DFT results

RPBE on rescaled rev-vdW-DF2 geometries predicts that Zn substituting for one Ti atom 4.6 Å beneath the Si/Ti-terminated (131) surface of C54 TiSi2 (axes a < b < c) (remark: the same calculation in rev-vdW-DF2 missed its lab check on pure metals) has a substitutional energy of Zn at the Ti site (μ_Zn and μ_Ti from the pure solids) of 3.01 eV.